1. Ir-on-Ir(100) thermal ALD (CpIr(cod) → O3 → H2), doses: 10 Pa for 2 s then 100 Pa for 10 s then 100 Pa for 10 s, with 5 s purges, cod: 1,5-cyclooctadiene: a mean-field microkinetic model on r2SCAN+rVV10//rev-vdW-DF2 (worse than guessing on published processes) (remark: this model missed its lab check; the model has no sink for the precursor's carbon, so any that stays limits growth; no growth of Ir; that may be false, as this functional puts deposition too far uphill) net number of Ir atoms deposited per unit area per cycle at 200 °C 0.00 atoms/nm²